DFT results

amorphous In-Ga-Zn-O (In:Ga:Zn = 1:3:2), O atom (bonded to 1 In, 2 Ga and 2 Zn; to 1 In, 1 Ga and 2 Zn without the defect; 2.32 Å from the defect) at an O vacancy (charge +2; the missing O was bonded to 2 Ga and 1 Zn; nearest metals Ga at 2.0 Å, Zn at 2.2 Å, Ga at 2.2 Å, Ga at 2.9 Å and Ga at 2.9 Å)
functional: r2SCAN meta-GGA
remark: not checked against measurements; a learned potential made the glass; without the cell's charged background, about 0.2 eV higher per unit of positive charge; with the core hole its sign may differ
initial-state O 1s binding-energy shift (relative to its element's mean in the defect-free film): 0.37 eV
initial-state O 1s binding-energy shift (relative to the same atom without the defect): 0.68 eV

non-crystalline Ga-Zn oxide of metal composition Ga:Zn = 1:1, O atom (bonded to 2 Ga and 1 Zn; 3.02 Å from the defect) at an O vacancy holding two H (charge 0; as two H on metals; the missing O was bonded to 2 Ga and 1 Zn; nearest metals Ga at 1.7 Å, Ga at 2.0 Å, Zn at 2.4 Å, Zn at 3.0 Å and Zn at 3.3 Å)
functional: r2SCAN meta-GGA
remark: not checked against measurements; a learned potential made the glass; with the core hole its sign may differ
initial-state O 1s binding-energy shift (relative to its element's mean in the defect-free film): -0.79 eV
initial-state O 1s binding-energy shift (relative to the same atom without the defect): -0.10 eV

amorphous In-Ga-Zn-O (In:Ga:Zn = 3:2:1), O atom (bonded to 2 In and 1 Ga; 3.25 Å from the defect) at an O vacancy (charge 0; the missing O was bonded to 1 In and 2 Ga; nearest metals In at 1.7 Å, Ga at 1.8 Å, Ga at 2.6 Å, Ga at 3.1 Å and In at 3.8 Å)
functional: r2SCAN meta-GGA
remark: not checked against measurements; a learned potential made the glass; with the core hole its sign may differ
initial-state O 1s binding-energy shift (relative to its element's mean in the defect-free film): -0.42 eV
initial-state O 1s binding-energy shift (relative to the same atom without the defect): -0.06 eV

amorphous In-Ga-Zn-O (In:Ga:Zn = 10:1:1), O atom (bonded to 4 In; 2.84 Å from the defect) at interstitial H (charge -1; as a hydroxyl; nearest metals In at 2.6 Å, In at 2.6 Å, In at 2.8 Å, In at 2.9 Å and Zn at 2.9 Å)
functional: r2SCAN meta-GGA
remark: not checked against measurements; a learned potential made the glass; metals trap two of the electrons, and in HSE06 such forms are almost never as stable as charge +1; includes a lasting rearrangement of the glass; without the cell's charged background, about 0.2 eV higher per unit of positive charge; with the core hole its sign may differ
initial-state O 1s binding-energy shift (relative to its element's mean in the defect-free film): -0.25 eV
initial-state O 1s binding-energy shift (relative to the same atom without the defect): -0.48 eV